ringwoodite (Mg2O4Si), (001) in-plane biaxial strain of -3.6%, no out-of-plane cell relaxation / optB88-vdW / calculated band-gap energy: 5.6 eV; vs measured: unstrained Mg2O4Si (forsterite, Pnma): band gap = 8.8 eV
AgCuLa4Mg6 (space group Fmm2, No. 42) / AM05 / calculated band-gap energy: 0.0 eV
GaO (space group Immm, No. 71), under 4 GPa pressure / evGW0@r2SCAN / calculated band-gap energy: 4.1 eV
AuMgZr2 (space group P4mm, No. 99) / HSE12s / calculated band-gap energy: 0.0 eV
BGaInP3 (space group P3m1, No. 156), +1% biaxial strain parallel to (0001) / HSE06 hybrid DFT / calculated band-gap energy: 0.8 eV
CN2Nb2V (space group Amm2, No. 38) / rMS-RPBEl / calculated band-gap energy: 0.0 eV
BrCs4IO (space group I4mm, No. 107) / DFT (PBEsol) / calculated band-gap energy: 0.9 eV
Ti4Ga3Si5 (space group Cm) / r2SCAN+SOC / calculated band-gap energy: 0.0 eV